First-principles data

When the (010) ordered Mg0.5Zn0.5O surface (Pmc2_1, #26) (16.8 Å thick layer) is calculated with revPBE+D3(BJ) (remark: doubtful: it includes the strain energy of another functional's geometry), the surface energy per unit area is 1.75 J/m2.
When the (110) GaAuLi2 surface (F-43m, #216) (10.9 Å thick layer) is calculated with DFT-LDA (remark: doubtful: it includes the strain energy of another functional's geometry), the surface energy per unit area is 1.15 J/m2.
When the (100) Ag2S surface (Cmcm, #63) (4.6 Å thick layer) is calculated with GGA-PBE (remark: doubtful: it includes the strain energy of another functional's geometry), the surface energy per unit area is 0.17 J/m2.
When the (110) surface of TiNiSi (F-43m) (5.9 Å film) is calculated with MACE-MPA-0+D3(BJ) (machine-learned potential), the surface energy per unit area is 2.66 J/m2.
When the (100) ordered Sn0.5Ge0.5O2 surface (Cmmm, #65) (6.5 Å thick layer) is calculated with WC, the surface energy per unit area is 1.01 J/m2.
When the (110) surface of GeSiO4 (I41md) (8.6 Å film) is calculated with PBE+D3 (remark: doubtful: it includes the strain energy of another functional's geometry), the surface energy per unit area is 1.15 J/m2.
We ran AM05 on the (110) tetragonal WSi2 surface (I4/mmm, #139) (11.3 Å thick layer) (remark: doubtful: it includes the strain energy of another functional's geometry) and found that its surface energy per unit area is 2.57 J/m2.
We ran MACE-MPA-0 (machine-learned potential) on the (110) InYN2 surface (P4/mmm, #123) (7.2 Å thick layer) and found that its surface energy per unit area is 0.84 J/m2.
When the (110) surface of Ag (Fm-3m) (10.0 Å film) is calculated with GGA-PBE, the surface energy per unit area is 0.88 J/m2. Experimentally, Ag (Fm-3m) has a mean surface energy of 1.086 J/m².
We ran GGA-PBEsol on the (110) NiFe2Ru surface (P4/mmm, #123) (8.4 Å thick layer) (remark: doubtful: it includes the strain energy of another functional's geometry) and found that its surface energy per unit area is 2.63 J/m2.
We ran GGA-PBEsol on the (100) surface of In2O3 (Pbcn) (4.0 Å film) and found that its surface energy per unit area is 1.22 J/m2.
We ran GGA-PBE on the (001) surface of ScAlO3 perovskite (Pnma) (9.8 Å film) (remark: doubtful: it includes the strain energy of another functional's geometry) and found that its surface energy per unit area is 1.61 J/m2.
We ran PET-MAD-S 1.6 (machine-learned potential) on the (001) rock-salt AgCl surface (10.9 Å thick layer) and found that its surface energy per unit area is 0.21 J/m2.
When the (010) surface of HfZrO4 (Pc) (10.1 Å film) is calculated with r2SCAN meta-GGA, the surface energy per unit area is 2.02 J/m2.
We ran MACE-MPA-0 (machine-learned potential) on the (100) surface of HfTiC (Cmmm) (14.1 Å film) and found that its surface energy per unit area is 2.00 J/m2.
When the (010) NbTiB2 surface (Amm2, #38) (9.9 Å thick layer) is calculated with DFT-LDA (remark: doubtful: it includes the strain energy of another functional's geometry), the surface energy per unit area is 4.02 J/m2.
When the (010) SnBaO2 surface (P2_1/c, #14) (5.5 Å thick layer) is calculated with GGA-PBE, the surface energy per unit area is 0.24 J/m2.
When the (0001) AlCoW surface (P3_112, #151) (6.4 Å thick layer) is calculated with GGA-PBEsol, the surface energy per unit area is 2.15 J/m2.
When the (001) surface of NbW (P21/m) (5.3 Å film) is calculated with PET-MAD-S 1.6 (machine-learned potential), the surface energy per unit area is 2.91 J/m2.
We ran PW91 on the (110) surface of bcc Fe (Im-3m) (10.0 Å film) and found that its surface energy per unit area is 2.48 J/m2. In experiments on Fe (Im-3m), the mean surface energy is 1.95 J/m².
When the (001) surface of NiB (Cmcm) (10.4 Å film) is calculated with GGA-PBEsol, the surface energy per unit area is 2.82 J/m2.
We ran MACE-MPA-0 (machine-learned potential) on the (100) surface of LuNi2B2C (I4/mmm) (3.4 Å film) and found that its surface energy per unit area is 2.02 J/m2.
When the (010) Ga3P2As surface (Imm2, #44) (17.8 Å thick layer) is calculated with PET-OMat-S (machine-learned potential), the surface energy per unit area is 0.72 J/m2.
When the (010) ordered Hf0.5Ti0.5O2 surface (P2/c, #13) (11.2 Å thick layer) is calculated with PBE+U (remark: doubtful: it includes the strain energy of another functional's geometry), the surface energy per unit area is 1.28 J/m2.
When the (100) Hg2MgTe3 surface (I-4m2, #119) (6.9 Å thick layer) is calculated with GGA-PBEsol, the surface energy per unit area is 0.26 J/m2.
When the (010) HfLi2O3 surface (C2/c, #15) (4.5 Å thick layer) is calculated with rSCAN (remark: doubtful: it includes the strain energy of another functional's geometry), the surface energy per unit area is 3.12 J/m2.
When the (110) AlGa2As3 surface (Cmc2_1, #36) (11.8 Å thick layer) is calculated with DFT-LDA (remark: doubtful: it includes the strain energy of another functional's geometry), the surface energy per unit area is 0.76 J/m2.
When the (010) MoWTa surface (Fmm2, #42) (4.6 Å thick layer) is calculated with EAM (force field), the surface energy per unit area is 2.24 J/m2.
We ran PET-OMat-S (machine-learned potential) on the (11-20) AuLuGe surface (P6_3mc, #186) (6.7 Å thick layer) and found that its surface energy per unit area is 1.16 J/m2.
We ran optB88-vdW on the (100) ordered PtGe0.5Si0.5 surface (Pmn2_1, #31) (7.3 Å thick layer) (remark: doubtful: it includes the strain energy of another functional's geometry) and found that its surface energy per unit area is 1.40 J/m2.
When the (010) surface of PtPdSi2 (P21/m) (7.1 Å film) is calculated with GGA-PBEsol, the surface energy per unit area is 1.69 J/m2.
We ran r2SCAN meta-GGA on the (010) Cd2Pb3Se5 surface (C2/m, #12) (6.0 Å thick layer) and found that its surface energy per unit area is 0.17 J/m2.